Computed values

Task: estimate the r2SCAN+rVV10 result for the PrHg (110) (Pm3̄m)/BAs (110) (F4̄3m) interface.
Answer: shortest distance across 2.56 Å and interface dipole -1.76 eV

Task: estimate the r2SCAN with HSE06 band edges result for MgCu₂/AlN (101̄0) (remark: this method failed its lab check).
Answer: electron barrier 3.20 eV and hole barrier 2.41 eV

Task: estimate the DFT (r2SCAN) result for Ta₂C/β-Ga₂O₃ (100).
Answer: interface energy 0.40 J/m²

Task: estimate the r2SCAN+rVV10 result for the TaSi₂ (0001) (P6₄22)/HfS₂ (0001) (P3̄m1) interface (remark: this method failed a lab check: work of separation).
Answer: work of separation 0.76 J/m²

Task: estimate the HSE06+SOC result for Hg0.625Zn0.375Te/Hg0.6875Mg0.3125Te on CdTe(001).
Answer: electron barrier from the first layer into the second 0.045 eV, hole barrier from the first layer into the second 0.192 eV, calculated first layer's gap 0.287 eV and calculated second layer's gap 0.524 eV

Task: estimate the r2SCAN+rVV10 result for a Co (0001)/B-terminated TiB₂ (0001) stack (remark: this method failed its lab check).
Answer: work of separation 4.96 J/m², work of adhesion (at most twice the metal's surface energy) 4.96 J/m² and contact angle 19 degrees

Q: What does r2SCAN+rVV10 with dielectric-dependent hybrid r2SCAN band edges give for AlInAs₂ (112) (P4̄m2) [zincblende (110)] on CdGeAs₂ (110) (I4̄2d), coincidence cell 3 (remark: not checked against measurements)?
A: The valence offset (film less substrate) is -0.26 eV and the conduction offset (film less substrate) is 0.88 eV.

Task: estimate the DFT (r2SCAN) result for a substitutional Al impurity (Ge or Si site) at the Ge-on-Si(001) interface (1.69×10¹⁴ cm⁻²).
Answer: energy relative to the main interface site (in place of Si, in the interior of Si) 0.65 eV, energy relative to the main interface site (in place of Si, in the sixth atomic layer of Si) 0.62 eV, energy relative to the main interface site (in place of Si, in the third atomic layer of Si) 0.52 eV, energy relative to the main interface site (in place of Si, in the second atomic layer of Si) 0.48 eV, energy relative to the main interface site (in place of Si, in the first atomic layer of Si) 0.25 eV and energy relative to the main interface site (in place of Ge, in the first atomic layer of Ge) 0.21 eV

Q: What does HSE06+SOC give for MgS0.8125Se0.1875/GaAs on GaAs(110) (remark: this method failed a lab check: barrier for electrons)?
A: The electron barrier from the first layer into the second is -0.464 eV.

Q: What does r2SCAN with HSE06 band edges give for a-SiO₂ with a Sr₃Lu overlayer (remark: a learned potential made the glass; doubtful)?
A: The hole barrier is 6.275 eV.

Task: estimate the r2SCAN+rVV10 result for P63/mcm Zr5Al3C(10-10) on P-4m2 HgCdTe2(100) [zincblende (110)].
Answer: shortest distance across 2.61 Å and interface dipole 0.29 eV

Task: estimate the DFT (r2SCAN) result for Y₃Si₅/Si (100), with As segregated at the interface.
Answer: interface energy 0.81 J/m²

Task: estimate the r2SCAN+rVV10 result for Re(0001) on CaZrO3(001) (orthorhombic perovskite structure).
Answer: spacing 1.55 Å

Task: estimate the HSE06+SOC result for AlGaN (25% Al)/In₀.₂₅Al₀.₃₁₂₅Ga₀.₄₃₇₅N (substrate: GaN(0001)) (remark: this method failed a lab check: barrier for holes).
Answer: hole barrier from the first layer into the second -0.171 eV

Q: What does DFT (r2SCAN) give for a-HfO₂ with a NbSi₃ overlayer (remark: a learned potential made the glass; this method failed a lab check: effective work function on HfO₂)?
A: The effective work function is 3.687 eV.

Task: estimate the DFT (r2SCAN) result for (0001)-oriented Er₃Si₅ contact on (111)-oriented silicon, with carbon substituted for silicon at the interface (1.3×10¹⁴ cm⁻²) (remark: another sort of site lies lower; an idealized interface; this method failed its lab check).
Answer: electron barrier 0.13 eV and hole barrier 0.65 eV

Task: estimate the r2SCAN+rVV10 with HSE06 band edges result for FeP₂ (010) (Pnnm) on GaSe (0001) (P6₃/mmc).
Answer: valence offset (film less substrate) -0.73 eV and conduction offset (film less substrate) -0.91 eV

Task: estimate the hybrid DFT (HSE06) result for CoSi₂(001) film on Si₀.₅Ge₀.₅(001) substrate, Pd on the Co site at the interface (1.62×10¹⁴ cm⁻²) (remark: an idealized interface; the same calculation in r2SCAN failed its lab check).
Answer: electron barrier 0.43 eV and hole barrier 0.50 eV

Task: estimate the HSE06+SOC result for In0.5625Al0.4375As/AlAs0.5625Sb0.4375 on InP(001).
Answer: electron barrier from the first layer into the second 0.413 eV, hole barrier from the first layer into the second -0.153 eV, calculated first layer's gap 1.293 eV and calculated second layer's gap 1.553 eV

Q: What does r2SCAN with HSE06 band edges give for Sc3Si5 on 4H-SiC(000-1) (remark: this method failed its lab check)?
A: The electron barrier is 0.73 eV and the hole barrier is 2.41 eV.

Q: What does DFT (r2SCAN) give for YSb/InGaAs₂ (001)?
A: The interface energy is -0.19 J/m².

Q: What does r2SCAN+rVV10 give for the WTe₂ (001) (Pmn2₁)/CuGaS₂ (101) (I4̄2d) interface?
A: The shortest distance across is 2.59 Å and the interface dipole is -0.51 eV.

Q: What does DFT (r2SCAN) give for Zr₅Si₃/In₂AsP (001)?
A: The interface energy is -0.20 J/m².

Task: estimate the r2SCAN+rVV10 result for the VIr₃ (110) (Pm3̄m)/Ca₃SiO (001) (Pnma) interface (remark: this method failed a lab check: work of separation).
Answer: work of separation 2.71 J/m²

Task: estimate the r2SCAN+rVV10 result for the Cr₂AlC (0001) (P6₃/mmc)/ZrO₂ (111) (Fm3̄m) interface (remark: this method failed a lab check: work of separation).
Answer: work of separation 2.20 J/m²

Q: What does DFT (r2SCAN) give for Mo/AlAs (001)?
A: The interface energy is 1.65 J/m².

Q: What does r2SCAN+rVV10 give for the YPO₄ (110) (I4₁/amd)/CaPdF₆ (011̄2) (R3̄) interface?
A: The work of separation is 0.59 J/m², the shortest distance across is 2.42 Å and the interface dipole is 0.32 eV.

Task: estimate the r2SCAN+rVV10 with HSE06 band edges result for Fm-3m InTe(100) on P2/c ScTaO4(010) (remark: this method failed a lab check: a barrier's change between two metals on one substrate).
Answer: electron barrier 2.02 eV and hole barrier 3.77 eV

Task: estimate the r2SCAN+rVV10 result for the TiO (201̄) (C2/m)/CsPbBr₃ (100) (Pm3̄m) interface.
Answer: shortest distance across 2.53 Å and interface dipole -1.39 eV

Task: estimate the DFT (r2SCAN) result for LaGa₂/SiGe (110).
Answer: interface energy 0.48 J/m²

Q: What does r2SCAN+rVV10 give for the MnPd (110) (P4/mmm)/ZrTe₅ (010) (Cmcm) interface?
A: The work of separation is 1.13 J/m², the shortest distance across is 2.69 Å and the contact potential is -0.12 eV.

Q: What does r2SCAN+rVV10 give for the In₂Ge₂O₇ (010) (C2/m)/ScN (100) (Fm3̄m) interface?
A: The work of separation is 1.68 J/m², the shortest distance across is 2.16 Å and the interface dipole is 0.63 eV.